{"formula": "Sc4ZrRh", "sg": "C2/m", "case": "(110) surface, 6.3 Å film", "xc": "vdW-DF-cx", "theoretical band-gap energy [eV]": 0.0}
{"formula": "Ti3VCN3", "sg": "R3m", "case": "(11-20) surface, 7.4 Å film", "xc": "DFT-r2SCAN", "theoretical band-gap energy [eV]": 0.0}
{"formula": "Ca3MgB16", "sg": "Pm", "xc": "DFT-HSE06", "theoretical band-gap energy [eV]": 0.3}
{"formula": "LaAu6(001) slab", "sg": "#15", "case": "8.9 Å thick layer", "xc": "DFT-HSE06", "theoretical band-gap energy [eV]": 0.0}
{"formula": "CrTi2ZrN4(11-20) slab", "sg": "#160", "case": "7.6 Å thick layer", "xc": "HISS", "theoretical band-gap energy [eV]": 0.0}
{"formula": "SrPbSe2(110) slab", "sg": "#123", "case": "12.3 Å thick layer", "xc": "DFT-HSE06", "theoretical band-gap energy [eV]": 1.8}
{"formula": "RuPtNiAl3(110) slab", "sg": "#99", "case": "6.4 Å thick layer", "xc": "DFT-HSE06", "theoretical band-gap energy [eV]": 0.0}
{"formula": "LuBiO4(010) slab", "sg": "#15", "case": "5.5 Å thick layer", "xc": "r2SCAN+D4", "theoretical band-gap energy [eV]": 1.4}
{"formula": "TiAlNb2C4", "sg": "#12", "xc": "DFT-HSE06", "theoretical band-gap energy [eV]": 0.0}
{"formula": "CdZnTe2(110) slab", "sg": "#26", "case": "7.7 Å thick layer", "xc": "DFT-HSE06", "theoretical band-gap energy [eV]": 2.4}
{"formula": "Cd4HgS2Se3(11-20) slab", "sg": "#160", "case": "4.2 Å thick layer", "xc": "DFT-PBEsol", "theoretical band-gap energy [eV]": 1.8}
{"formula": "La8CuSn2", "sg": "P-1", "case": "(010) surface, 12.9 Å film", "xc": "HSE03", "theoretical band-gap energy [eV]": 0.0}